Computed values

1. triclinic FePt3Ni2 (space group #1), P1 ordering: HSE magnetic moment 1.09 Bohr magnetons per atom
2. tetragonal ScPb2TaO6 (space group #87): r²SCAN computed band gap 2.84 eV
3. tetragonal Bi2AsSeCl (space group #119), under 1 GPa pressure: DFT-LDA cell volume per atom 26.1 Å³/atom
4. C15b MgCu4Sn, uniaxial strain ε = -1.5% along [001]: r²SCAN computed band gap 0.00 eV
5. In2Ga5As5Sb2 (space group R3m), at 2 GPa: GGA-PBEsol cell volume per atom 25.1 Å³/atom
6. monoclinic Rh6AgCu (space group #12): HSE cell volume per atom 13.7 Å³/atom
7. monoclinic Ru2Cu4Al5In3 (space group #5): PET-OMat-S (machine-learned potential) cell volume per atom 16.5 Å³/atom
8. Hf2SiNi4Ge4 (space group Immm): MACE-MPA-0 (machine-learned potential) G_VRH 54.85 GPa, polycrystalline Young's modulus (Hill) 145.1 GPa, Poisson's ratio ν_H in the Hill approximation 0.322, longitudinal sound velocity v_l (polycrystalline) 4.776 km/s, polycrystalline transverse sound velocity 2.445 km/s, Debye temperature (elastic) 330.8 K
9. tetragonal La2DyAg (space group #139): HSE computed band gap 0.00 eV
10. In3Ga3PAs5 (space group R3): MACE-MPA-0 (machine-learned potential) bulk elastic modulus 55 GPa
11. orthorhombic MgCoSn2 (space group #63): r²SCAN cell volume per atom 19.1 Å³/atom
12. orthorhombic Ag7Sn (space group #69): r²SCAN enthalpy of formation 0.01 eV per atom
13. tetragonal BaLaFe2O6 (space group #123): r²SCAN cell volume per atom 12.0 Å³/atom
14. monoclinic PtAuIn3 (space group #10): GGA-PBEsol cell volume per atom 20.9 Å³/atom
15. rhombohedral CdCr2SnO6 (space group #146): HSE hole conductivity effective mass (directional harmonic mean) 3.597 m₀, max. atomic spin moment m_s 2.636 μB
16. YFeC2 (space group Cc): r²SCAN average distance from the Y site to its 14 nearest neighbors 2.775 angstrom
17. Ti4InGa (space group C2/m): GGA-PBEsol (remark: doubtful: the average over energy may be far from the value at the Fermi level itself, and can even change the other way) average DOS within approximately ±0.2 eV of the Fermi level 0.848 states/eV per atom
18. Ti3Rh5Al4 (space group Pmm2): OFR2 average DOS within approximately ±0.4 eV of the Fermi level 0.566 states/eV per atom
19. monoclinic Cs2Hg2Te3 (space group #12): PET-OMat-S (machine-learned potential) (remark: without LO-TO splitting) maximum zone-center phonon frequency (no LO-TO splitting) 129 cm^-1
20. trigonal Sn2Ti2S3Te5 (space group #156): r²SCAN average DOS within approximately ±0.4 eV of the Fermi level 0.534 states/eV per atom
21. Mn2Co3In (space group P-3m1): SOGGA average DOS within approximately ±0.4 eV of the Fermi level 0.823 states/eV per atom, spin polarization near E_F 52.42 %, max. atomic spin moment m_s 2.852 μB
22. orthorhombic CsRbCu2SSe (space group #38): HSE (remark: doubtful) hole conductivity effective mass (directional harmonic mean) 0.683 m₀
23. orthorhombic Ba2Mg6Si2Ge (space group #44): r²SCAN computed band gap 0.00 eV
24. NpBr3 (space group P63/m), +2.4% biaxial strain in the (0001) plane: GGA-PBEsol max. atomic spin moment m_s 3.768 μB, energy relative to the unstrained structure 3.245 meV per atom, average in-plane stress (tensile positive) 0.730 GPa